Calculated properties

HSE06 + SOC run on CdBeTe2 (Cm), electrons finished: Seebeck coefficient at 300 K and a carrier concentration of 1e+18 cm⁻³ = -375 μV K⁻¹, Seebeck coefficient at 300 K and a carrier concentration of 1e+19 cm⁻³ = -237 μV K⁻¹, Seebeck coefficient at 300 K and a carrier concentration of 1e+20 cm⁻³ = -142 μV K⁻¹, Seebeck coefficient at 300 K and a carrier concentration of 1e+21 cm⁻³ = -51 μV K⁻¹
r²SCAN + SOC run on Pt5GaP (P4/mmm), p-type carriers (remark: The undoped crystal's own electrons and holes change the coefficient by 10 μV/K or more up to 10²⁰ per cm³ at 300 K, up to 10²¹ at 600 K and up to 10²¹ at 900 K, and the second set's often at heavier doping and lower temperature too. Those values, of which some even have their sign reversed, hang on the overlap, and on giving electrons and holes the same relaxation time. r2SCAN can close a real gap. HSE06 gives these bands no gap) finished: Seebeck coefficient at 300 K and a carrier concentration of 1e+18 cm⁻³ = 0 μV K⁻¹, Seebeck coefficient at 300 K and a carrier concentration of 1e+19 cm⁻³ = 1 μV K⁻¹, Seebeck coefficient at 300 K and a carrier concentration of 1e+20 cm⁻³ = 1 μV K⁻¹, Seebeck coefficient at 300 K and a carrier concentration of 1e+21 cm⁻³ = 5 μV K⁻¹